Compound; Space group; Functional; Theoretical energy gap [eV]
AuAgIn; I4mm; HSE06; 0.00